Calculated properties

r2SCAN+rVV10 predicts that the etch step (*O)SiF3 + F(g) → *O• + SiF4(g) (F• breaking the last Si-O back bond, from the Si side; once the site has reacted with 1 HF) on amorphous SiO₂ with 4.1 F/nm² (1.45 nm² cell, Si site starting with 1.56, 1.56 and 1.57 Å bonds to F and one 1.60 Å bond to O) (remark: one patch of a glass that a learned potential made; one site of one small amorphous model; the surface is metastable, as it has a lower form) has a Bader charge on the reacting O atom in the transition state of -1.46 e, a Bader charge on the reacting Si atom in the transition state of 3.39 e and a Bader charge on the reacting F atom in the transition state of -0.24 e.